Computed values

DFT-PBEsol run on PtSiS (Pca2_1, no. 29) finished: formation energy = -0.82 eV per atom
DFT-HSE06 run on Pb2HgSnTe2Se2 (P2/m, no. 10) (remark: doubtful: it includes the strain energy of another functional's geometry) finished: formation energy = -0.35 eV per atom